{"compound": "tetragonal GeIr3", "space_group": "I4/mcm, no. 140", "method": "hybrid DFT (HSE06)", "elastic Debye temperature [K]": 370.1}
{"compound": "tetragonal CuMgP", "space_group": "P4/nmm, no. 129", "method": "PET-OMAD-S (machine-learned potential)", "elastic Debye temperature [K]": 456.3}
{"compound": "TaMoPd10", "space_group": "C2/m", "method": "DFT-PBEsol", "elastic Debye temperature [K]": 364.6}
{"compound": "tetragonal AlNbO4", "space_group": "I-4m2, no. 119", "method": "DFT-PBEsol", "elastic Debye temperature [K]": 576.4}
{"compound": "K2Pd2PtTe4", "space_group": "C2/m", "method": "DFT-PBEsol", "elastic Debye temperature [K]": 100.3}
{"compound": "tetragonal Ag4Pd4Pt", "space_group": "I4/mmm, no. 139", "method": "MACE-MPA-0 (machine-learned potential)", "elastic Debye temperature [K]": 250.2}
{"compound": "rhombohedral Ba4ClHN2", "space_group": "R-3m, no. 166", "method": "hybrid DFT (HSE06)", "elastic Debye temperature [K]": 225.7}
{"compound": "tetragonal AgBaCa2", "space_group": "P4/mmm, no. 123", "method": "hybrid DFT (HSE06)", "elastic Debye temperature [K]": 156.6}
{"compound": "rhombohedral Ca2LaNbO6", "space_group": "R-3, no. 148", "method": "DFT-PBEsol", "elastic Debye temperature [K]": 493.3}
{"compound": "tetragonal ordered Sc0.5In0.5N", "space_group": "P4/nmm, no. 129", "method": "DFT-PBEsol", "elastic Debye temperature [K]": 624.2}
{"compound": "Sn3Ge3S2Te4", "space_group": "Cm", "method": "DFT (r2SCAN)", "elastic Debye temperature [K]": 196.0}
{"compound": "hexagonal AgAl2Ti", "space_group": "P-6m2, no. 187", "method": "DFT (r2SCAN)", "elastic Debye temperature [K]": 461.5}
{"compound": "tetragonal BaCu2S4Si", "space_group": "I-42m, no. 121", "method": "DFT-PBEsol", "elastic Debye temperature [K]": 260.2}
{"compound": "tetragonal Ca4GeS5", "space_group": "I4, no. 79", "method": "DFT-PBEsol", "elastic Debye temperature [K]": 423.7}
{"compound": "tetragonal GaLiS4Sn", "space_group": "I-4, no. 82", "method": "DFT-PBEsol", "elastic Debye temperature [K]": 250.3}
{"compound": "Pb3HgSn2S6", "space_group": "C2/m", "method": "DFT-PBEsol", "elastic Debye temperature [K]": 203.2}
{"compound": "orthorhombic GePtRuSi", "space_group": "Pmc21, no. 26", "method": "DFT-PBEsol", "elastic Debye temperature [K]": 389.4}
{"compound": "trigonal As2Li3Y", "space_group": "P-3m1, no. 164", "method": "hybrid DFT (HSE06)", "elastic Debye temperature [K]": 438.1}
{"compound": "hexagonal LiSiZr", "space_group": "P-6m2, no. 187", "method": "DFT-PBEsol", "elastic Debye temperature [K]": 542.8}
{"compound": "marcasite FeS2", "space_group": "Pnnm", "system": "at 8 GPa", "method": "DFT (r2SCAN)", "elastic Debye temperature [K]": 758.3, "experiment": "FeS2 (Pa-3) at ambient pressure: Debye temperature 645 K (from Debye-type fit to thermal expansion)"}
{"compound": "triclinic BrCdI5KSb", "space_group": "P1, no. 1", "method": "DFT (r2SCAN)", "elastic Debye temperature [K]": 101.8}
{"compound": "monoclinic Ca2GeS4Sn", "space_group": "P2/m, no. 10", "method": "B3LYP", "elastic Debye temperature [K]": 368.8}
{"compound": "orthorhombic AsIn5N2P2", "space_group": "Imm2, no. 44", "method": "DFT-PBEsol", "elastic Debye temperature [K]": 285.9}
{"compound": "monoclinic CsF3Ge", "space_group": "P21/m, no. 11", "method": "DFT-PBEsol", "elastic Debye temperature [K]": 151.7}